* Ga2O3 (amorphous), Ga atom (with a share of the trapped electrons; neighbours O at 1.90, 1.96 and 1.99 Å; nearest metal Ga at 2.49 Å; 1.62 Å from the defect) at an O vacancy (charge 0; the missing O was bonded to 3 Ga; nearest metals Ga at 1.6 Å, Ga at 1.6 Å, Ga at 3.0 Å, Ga at 3.1 Å and Ga at 3.8 Å): LAK ΔSCF on r2SCAN geometries (remark: not checked against measurements; a learned potential made the glass) core-level Ga 2p binding-energy shift (relative to its element's mean in the defect-free film) -0.10 eV
* underdense amorphous InGaZnO4 of density 5.53 g/cm³, Ga atom (with a share of the trapped electrons; neighbours O at 1.84, 1.90 and 1.93 Å; nearest metal Zn at 2.34 Å; 1.7 Å from the defect) at an O vacancy (charge 0; the missing O was bonded to 2 Ga and 3 Zn; nearest metals Zn at 1.7 Å, Ga at 1.7 Å, Ga at 2.3 Å, Zn at 2.4 Å and Zn at 2.5 Å): r2SCAN ΔSCF (remark: not checked against measurements; a learned potential made the glass) core-level Ga 2p binding-energy shift (relative to its element's mean in the defect-free film) -0.33 eV
* In-Ga-Zn oxide (amorphous, 1:3:2 metal atomic ratio), Ga atom (neighbours O at 1.80, 1.82, 1.86 and 2.00 Å; nearest metal Ga at 3.02 Å; 2.46 Å from the defect) at interstitial H (charge +1; as a hydroxyl; nearest metals Ga at 2.5 Å, Ga at 2.6 Å, In at 2.9 Å, In at 3.3 Å and Zn at 3.5 Å): HSE06 ΔSCF on r2SCAN geometries (remark: not checked against measurements; a learned potential made the glass; without the cell's charged background, about 0.2 eV higher per unit of positive charge) core-level Ga 2p binding-energy shift (relative to its element's mean in the defect-free film) 0.62 eV